Formula & System & Method & Remark & Energy cost of releasing the etch product from the surface into the gas phase [eV] \\
\hline
SnF4(001) & reaction Sn(OH)2* + 2 F* → Sn vacancy + SnF2(OH)2(g) at a top Sn atom (originally bonded to 6 F), 1.65 nm² cell & ωB97M-V//r²SCAN+rVV10 & not checked against measurements & 4.89 \\
HfF4 (100) surface & reaction Hf(CH3COO)4* → Hf vacancy + Hf(CH3COO)4(g) at a top Hf atom (originally bonded to 6 F), periodic surface cell, 1.52 nm² in area & RPBE//r²SCAN+rVV10 & not checked against measurements; a state may be metastable & -0.56 \\
α-AlF3(01-12) with one added AlF3 unit & reaction Al(OiPr)* + 2 F* → AlF2(OiPr)(g) at the added Al atom (originally bonded to 5 F), 1.92 nm² cell & HSE06-D3(BJ)//r²SCAN+rVV10 & not checked against measurements & 3.79 \\
fluorinated α-Al2O3(0001) with 10.2×10¹⁴ F/cm² & reaction Al(OiPr)3* → Al vacancy + Al(OiPr)3(g) at a top Al atom (originally bonded to 3 F and 3 O), after surface restructuring, in a cell of 1.37 nm² & HSE06-D3(BJ)//r²SCAN+rVV10 & not checked against measurements; the surface has many rebuilt forms, and lower ones may exist & 7.29 \\
NiCl2(10-14) with one added NiCl2 unit & reaction Ni(PEt3)2* + 2 Cl* → NiCl2(PEt3)2(g) at the added Ni atom (originally bonded to 4 Cl), 1.44 nm² cell & r²SCAN+rVV10 & not checked against measurements; another spin state is close in energy & 1.94 \\
AgCl (100) surface & reaction Ag(hfac)* → Ag vacancy + Ag(hfac)(g) at a top Ag atom (originally bonded to 4 Cl), periodic surface cell, 1.81 nm² in area & RPBE//r²SCAN+rVV10 & not checked against measurements; includes a rearrangement of the surface; the whole slab distorted, so it may not be the real surface & -0.18 \\
GaF3(01-12) surface at a six-coordinate site & reaction Ga(acac)2* + F* → Ga vacancy + GaF(acac)2(g) at a top Ga atom (originally bonded to 6 F), periodic surface cell, 2.01 nm² in area & r²SCAN+rVV10 & not checked against measurements; a state may be metastable & 5.24 \\
delta-ZnCl2 (100) & reaction Zn(OH)2* → Zn vacancy + Zn(OH)2(g) at a top Zn atom (originally bonded to 4 Cl), periodic surface cell, 1.82 nm² in area & HSE06-D3(BJ)//r²SCAN+rVV10 & not checked against measurements; a state may be metastable & 3.63 \\